Formula, Space group, System, Functional, Remark, Manganese-55 quadrupolar coupling constant [MHz]
wurtzite GaN, "P6_3mc, hexagonal", "Mn_Ga–F_i center, charge +2, spin 1/2, about Cs symmetry, nucleus: Mn with 4 N at 1.56 to 1.90 Å, part of the defect and with the most spin", PBEsol on HSE06 geometries, not checked against measurements; may be spin-contaminated, -35.5
cubic Y2O3, Ia-3, "Mn on Y's site, charge -1, spin 5/2, on the Y site with 6 O at a mean 2.28 Å, about S6 symmetry, nucleus: Mn with 6 O at 2.30 Å, part of the defect and with the most spin", DD-PBE0 on HSE06 geometries, not checked against measurements, 29.4
zinc blende Si0.5Ge0.5, -, "Mn_Si, an ordered alloy, charge -2, spin 5/2, about Td symmetry, nucleus: Mn with 4 Ge at 2.46 Å, part of the defect and with the most spin", DD-PBE0 on HSE06 geometries, not checked against measurements, 0.00
anatase TiO2, -, "Mn_Ti, charge -2, spin 5/2, about D2d symmetry, nucleus: Mn with 6 O at 2.05 to 2.19 Å, part of the defect and with the most spin", r²SCAN on HSE06 geometries, not checked against measurements, 14.4
rutile GeO2, "P4_2/mnm, tetragonal", "Mn_Ge, charge 0, spin 3/2, about D2h symmetry, nucleus: Mn with 6 O at 1.88 to 1.91 Å, part of the defect and with the most spin", DD-PBE0 on HSE06 geometries, not checked against measurements, -13.8
ordered Hf0.5Zr0.5O2, "Pc, monoclinic", "Mn_Hf, polar orthorhombic phase, Hf and Zr in alternate (001) planes, charge +1, spin 2, about C1 symmetry, nucleus: Mn with 6 O at 1.87 to 1.99 Å, part of the defect and with the most spin", r²SCAN on HSE06 geometries, not checked against measurements; a state with opposed spins is lower; the ground state is unsure, -10.9
Si2N2O, "Cmc2_1, orthorhombic", "Mn_Si, charge -2, spin 5/2, about C1 symmetry, nucleus: Mn with 1 O at 1.92 Å and 3 N at 1.99 to 2.02 Å, part of the defect and with the most spin", r²SCAN on HSE06 geometries, not checked against measurements, -30.8
InGaZnO4, "P2/m, monoclinic", "Mn_Ga, Ga and Zn ordered in rows, charge -1, spin 5/2, about Cs symmetry, nucleus: Mn with 5 O at 2.06 to 2.27 Å, part of the defect and with the most spin", DD-PBE0 on HSE06 geometries, "not checked against measurements; rough, as it's sensitive to the k-mesh; the sign means little, as η is near 1", -12.5